N2 Ra1 Th1 in P63/mmc, neutral thorium vacancy, 32-atom supercell, referenced to the pure elements by DFT (PBEsol) -> defect formation enthalpy ΔHf 9.75 eV